First-principles data

Task: estimate the PET-MAD-S 1.6 (machine-learned potential) result for trigonal Ga6AsN5 [P31m, No. 157].
Answer: Voigt–Reuss–Hill shear modulus 88.85 GPa, Young's modulus (Voigt–Reuss–Hill average) 224.4 GPa, maximum zone-centre vibrational frequency of the computational cell 651.3 cm⁻¹, mixing energy relative to GaN and GaAs in the P63mc structure 167.3 meV/atom, Hill-averaged Poisson ratio 0.263 and Vickers hardness (empirical model) 13.42 GPa

Task: estimate the r²SCAN result for Y3ScPt4Bi4 [P-43m].
Answer: Voigt–Reuss–Hill shear modulus 46.69 GPa, Young's modulus (Voigt–Reuss–Hill average) 121.2 GPa, maximum zone-centre vibrational frequency of the computational cell 204.2 cm⁻¹, mixing energy relative to YPtBi and ScPtBi in the F-43m structure 6.086 meV/atom, Hill-averaged Poisson ratio 0.297 and longitudinal wave speed cL in a polycrystal 3.859 km/s

Task: estimate the PET-OMat-S (machine-learned potential) result for monoclinic Ni3CoGeSi3 [Pm, No. 6].
Answer: Voigt–Reuss–Hill shear modulus 66.78 GPa, Young's modulus (Voigt–Reuss–Hill average) 176.4 GPa, maximum zone-centre vibrational frequency of the computational cell 401.0 cm⁻¹, Hill-averaged Poisson ratio 0.321, longitudinal wave speed cL in a polycrystal 6.208 km/s and transverse elastic wave velocity in the polycrystal 3.190 km/s

Q: What does MACE-MPA-0 (machine-learned potential) give for tetragonal NbScSrBaO6 [P4/nmm, No. 129]?
A: The Voigt–Reuss–Hill shear modulus is 85.03 GPa, the Young's modulus (Voigt–Reuss–Hill average) is 213.2 GPa and the maximum zone-centre vibrational frequency of the computational cell is 792.5 cm⁻¹.

Q: What does PET-OMat-S (machine-learned potential) give for trigonal ordered Zr0.75Ti0.25Re2 [P3m1, No. 156]?
A: The Voigt–Reuss–Hill shear modulus is 62.22 GPa, the Young's modulus (Voigt–Reuss–Hill average) is 172.3 GPa, the maximum zone-centre vibrational frequency of the computational cell is 249.7 cm⁻¹, the mixing energy relative to ZrRe2 and TiRe2 in the P63/mmc structure is 3.503 meV/atom, the Hill-averaged Poisson ratio is 0.385 and the longitudinal wave speed cL in a polycrystal is 4.785 km/s.

Task: estimate the MACE-MPA-0+D3(BJ) (machine-learned potential) result for rhombohedral BiSbI6 [R3, No. 146].
Answer: Voigt–Reuss–Hill shear modulus 6.56 GPa, Young's modulus (Voigt–Reuss–Hill average) 15.94 GPa, elastic tensor component C11 20.22 GPa, elastic tensor component C12 4.35 GPa, elastic tensor component C13 4.74 GPa and elastic tensor component C33 16.03 GPa

Task: estimate the PET-OMat-S (machine-learned potential) result for tetragonal Al2CuCo [P4/mmm, No. 123].
Answer: Voigt–Reuss–Hill shear modulus 66.29 GPa, Young's modulus (Voigt–Reuss–Hill average) 171.8 GPa, elastic tensor component C11 192.7 GPa, elastic tensor component C12 115.9 GPa, elastic tensor component C13 120.9 GPa and elastic tensor component C33 164.1 GPa

Task: estimate the rigid-ion Morse (force field) result for monoclinic CoZnCa2Si4O12 [C2, No. 5].
Answer: Voigt–Reuss–Hill shear modulus 57.71 GPa, Young's modulus (Voigt–Reuss–Hill average) 146.1 GPa, maximum zone-centre vibrational frequency of the computational cell 973.7 cm⁻¹ and mixing energy relative to CaCoSi2O6 and CaZnSi2O6 in the C2/c structure 0.153 meV/atom

Q: What does PBE+D3 give for Sn4S3Se5 [Cm]?
A: The Voigt–Reuss–Hill shear modulus is 18.63 GPa, the Young's modulus (Voigt–Reuss–Hill average) is 46.46 GPa and the Hill-averaged Poisson ratio is 0.247.

Task: estimate the MACE-MPA-0 (machine-learned potential) result for orthorhombic Ga2Ag2ZrSr [Imm2, No. 44].
Answer: Voigt–Reuss–Hill shear modulus 33.36 GPa and Young's modulus (Voigt–Reuss–Hill average) 85.31 GPa

Task: estimate the MACE-MPA-0 (machine-learned potential) result for NaLiTa2O6 [R3].
Answer: Voigt–Reuss–Hill shear modulus 70.67 GPa, Young's modulus (Voigt–Reuss–Hill average) 172.7 GPa, elastic tensor component C11 200.6 GPa, elastic tensor component C12 41.05 GPa, elastic tensor component C13 60.77 GPa and elastic tensor component C33 206.3 GPa

Q: What does SevenNet-l3i5 (machine-learned potential) give for Mg3ZnGe4O12 [C2]?
A: The Voigt–Reuss–Hill shear modulus is 59.39 GPa, the Young's modulus (Voigt–Reuss–Hill average) is 150.9 GPa, the maximum zone-centre vibrational frequency of the computational cell is 796.6 cm⁻¹, the mixing energy relative to MgGeO3 and ZnGeO3 in the C2/c structure is 1.788 meV/atom, the Hill-averaged Poisson ratio is 0.270 and the longitudinal wave speed cL in a polycrystal is 6.455 km/s.

Q: What does GGA-PBEsol give for tetragonal ordered InP0.2As0.8 [I-4m2, No. 119]?
A: The Voigt–Reuss–Hill shear modulus is 27.38 GPa, the Young's modulus (Voigt–Reuss–Hill average) is 70.92 GPa, the elastic tensor component C11 is 100.3 GPa, the elastic tensor component C12 is 27.24 GPa, the elastic tensor component C13 is 45.69 GPa and the elastic tensor component C33 is 80.95 GPa.

Q: What does EAM (force field) give for Fe2CoPt3Ni2 [R3m]?
A: The Voigt–Reuss–Hill shear modulus is 52.74 GPa, the Young's modulus (Voigt–Reuss–Hill average) is 143.8 GPa, the elastic tensor component C11 is 272.0 GPa, the elastic tensor component C12 is 145.3 GPa, the elastic tensor component C13 is 117.8 GPa and the elastic tensor component C33 is 275.6 GPa.

Task: estimate the PET-OMat-S (machine-learned potential) result for monoclinic BiAl3V3Sb2 [C2, No. 5].
Answer: Voigt–Reuss–Hill shear modulus 76.10 GPa, Young's modulus (Voigt–Reuss–Hill average) 187.0 GPa, maximum zone-centre vibrational frequency of the computational cell 321.8 cm⁻¹ and mixing energy relative to VAlBi and VAlSb in the P3112 structure 7.551 meV/atom

Task: estimate the GGA-PBE result for rhombohedral ordered In0.4Al0.6As0.8Sb0.2 [R3m, No. 160].
Answer: Voigt–Reuss–Hill shear modulus 30.58 GPa, Young's modulus (Voigt–Reuss–Hill average) 77.35 GPa, elastic tensor component C11 100.6 GPa, elastic tensor component C12 33.92 GPa and elastic tensor component C13 28.60 GPa

Q: What does SevenNet-0 (machine-learned potential) give for HfZrCN [P4/mmm]?
A: The Voigt–Reuss–Hill shear modulus is 128.0 GPa, the Young's modulus (Voigt–Reuss–Hill average) is 328.2 GPa, the elastic tensor component C11 is 409.9 GPa, the elastic tensor component C12 is 206.6 GPa, the elastic tensor component C13 is 131.4 GPa and the elastic tensor component C33 is 506.1 GPa.

Q: What does Stillinger-Weber (force field) give for rhombohedral ordered Cd0.5Zn0.5Te0.25Se0.75 [R3m, No. 160]?
A: The Voigt–Reuss–Hill shear modulus is 27.66 GPa, the Young's modulus (Voigt–Reuss–Hill average) is 71.94 GPa, the elastic tensor component C11 is 104.6 GPa, the elastic tensor component C12 is 44.32 GPa, the elastic tensor component C13 is 36.81 GPa and the elastic tensor component C33 is 96.71 GPa.

Q: What does MACE-MPA-0 (machine-learned potential) give for Ni3In2Bi2 [C2/m]?
A: The Voigt–Reuss–Hill shear modulus is 26.57 GPa, the Young's modulus (Voigt–Reuss–Hill average) is 69.77 GPa, the Hill-averaged Poisson ratio is 0.313, the longitudinal wave speed cL in a polycrystal is 3.148 km/s, the transverse elastic wave velocity in the polycrystal is 1.642 km/s and the θD from elastic constants is 202.1 K.

Q: What does LDA give for cubic ordered ScAs0.75P0.25 [Pm-3m, No. 221]?
A: The Voigt–Reuss–Hill shear modulus is 63.45 GPa, the Young's modulus (Voigt–Reuss–Hill average) is 157.5 GPa, the maximum zone-centre vibrational frequency of the computational cell is 287.0 cm⁻¹, the mixing energy relative to ScAs and ScP in the Fm-3m structure is 8.095 meV/atom, the Hill-averaged Poisson ratio is 0.241 and the longitudinal wave speed cL in a polycrystal is 6.226 km/s.

Q: What does MACE-MPA-0 (machine-learned potential) give for rhombohedral Al2InScO6 [R3, No. 146]?
A: The Voigt–Reuss–Hill shear modulus is 91.13 GPa, the Young's modulus (Voigt–Reuss–Hill average) is 235.7 GPa, the elastic tensor component C11 is 340.4 GPa, the elastic tensor component C12 is 150.8 GPa, the elastic tensor component C13 is 112.6 GPa and the elastic tensor component C33 is 287.3 GPa.

Task: estimate the PET-OMat-S+D3(BJ) (machine-learned potential) result for rhombohedral ordered Mg0.2Zn0.8S0.6Se0.4 [R3m, No. 160].
Answer: Voigt–Reuss–Hill shear modulus 26.48 GPa, Young's modulus (Voigt–Reuss–Hill average) 70.07 GPa, elastic tensor component C11 104.4 GPa, elastic tensor component C12 51.49 GPa, elastic tensor component C13 40.81 GPa and elastic tensor component C33 119.8 GPa

Q: What does LDA give for tetragonal ordered PbSnSe1.5S0.5 [I4/mmm, No. 139]?
A: The Voigt–Reuss–Hill shear modulus is 33.01 GPa, the Young's modulus (Voigt–Reuss–Hill average) is 83.76 GPa, the maximum zone-centre vibrational frequency of the computational cell is 146.5 cm⁻¹, the Hill-averaged Poisson ratio is 0.269, the longitudinal wave speed cL in a polycrystal is 3.771 km/s and the transverse elastic wave velocity in the polycrystal is 2.120 km/s.

Q: What does PET-OMat-S (machine-learned potential) give for In4AlGaP3As3 [Cm]?
A: The Voigt–Reuss–Hill shear modulus is 30.95 GPa, the Young's modulus (Voigt–Reuss–Hill average) is 78.69 GPa, the maximum zone-centre vibrational frequency of the computational cell is 346.5 cm⁻¹, the mixing energy relative to In4Ga2P3As3 and In4Al2P3As3 in the Cm structure is 0.375 meV/atom, the Hill-averaged Poisson ratio is 0.271 and the Vickers hardness (empirical model) is 4.674 GPa.

Q: What does PET-MAD-S 1.6 (machine-learned potential) give for InB2AlP4 [Amm2]?
A: The Voigt–Reuss–Hill shear modulus is 67.26 GPa, the Young's modulus (Voigt–Reuss–Hill average) is 165.9 GPa, the maximum zone-centre vibrational frequency of the computational cell is 671.4 cm⁻¹, the Hill-averaged Poisson ratio is 0.233, the Vickers hardness (empirical model) is 10.16 GPa and the longitudinal wave speed cL in a polycrystal is 7.371 km/s.

Q: What does Stillinger-Weber (force field) give for Cd3ZnSe2S2 [Pmm2]?
A: The Voigt–Reuss–Hill shear modulus is 36.06 GPa, the Young's modulus (Voigt–Reuss–Hill average) is 90.82 GPa and the mixing energy relative to Cd3ZnSe4 and Cd3ZnS4 in the Pmm2 structure is 5.844 meV/atom.

Task: estimate the PET-OMAD-S (machine-learned potential) result for tetragonal Zn6Te4SSe [P-4m2, No. 115].
Answer: Voigt–Reuss–Hill shear modulus 26.05 GPa, Young's modulus (Voigt–Reuss–Hill average) 67.43 GPa, elastic tensor component C11 98.52 GPa, elastic tensor component C12 23.81 GPa, elastic tensor component C13 42.60 GPa and elastic tensor component C33 76.64 GPa

Task: estimate the PET-OMat-S (machine-learned potential) result for orthorhombic SnAuNi2 [Cmcm, No. 63].
Answer: Voigt–Reuss–Hill shear modulus 32.93 GPa, Young's modulus (Voigt–Reuss–Hill average) 91.78 GPa, Hill-averaged Poisson ratio 0.394, longitudinal wave speed cL in a polycrystal 3.938 km/s, transverse elastic wave velocity in the polycrystal 1.649 km/s and θD from elastic constants 225.9 K

Task: estimate the PET-OMAD-S (machine-learned potential) result for monoclinic ordered Al0.2Ga0.8As0.2Sb0.8 [Cm, No. 8].
Answer: Voigt–Reuss–Hill shear modulus 29.23 GPa, Young's modulus (Voigt–Reuss–Hill average) 73.59 GPa, maximum zone-centre vibrational frequency of the computational cell 326.0 cm⁻¹, mixing energy relative to Ga5AsSb4 and Al5AsSb4 in the Cm structure 7.088 meV/atom, Hill-averaged Poisson ratio 0.259 and Vickers hardness (empirical model) 4.414 GPa

Q: What does SevenNet-l3i5 (machine-learned potential) give for double perovskite TaLa2LiO6?
A: The Voigt–Reuss–Hill shear modulus is 47.76 GPa and the Young's modulus (Voigt–Reuss–Hill average) is 123.6 GPa.

Task: estimate the GGA-PBE result for orthorhombic ordered Al0.5In0.5P0.25As0.5Sb0.25 [Pmm2, No. 25].
Answer: Voigt–Reuss–Hill shear modulus 30.66 GPa, Young's modulus (Voigt–Reuss–Hill average) 77.72 GPa, maximum zone-centre vibrational frequency of the computational cell 349.7 cm⁻¹, mixing energy relative to In4PAs2Sb and Al4PAs2Sb in the Pmm2 structure 18.95 meV/atom, Hill-averaged Poisson ratio 0.267 and Vickers hardness (empirical model) 4.629 GPa

Task: estimate the PET-OMat-S (machine-learned potential) result for orthorhombic GaAlIn4P4As2 [C222, No. 21].
Answer: Voigt–Reuss–Hill shear modulus 32.85 GPa, Young's modulus (Voigt–Reuss–Hill average) 83.44 GPa, maximum zone-centre vibrational frequency of the computational cell 371.2 cm⁻¹ and mixing energy relative to In2GaP2As and In2AlP2As in the I-4m2 structure 0.561 meV/atom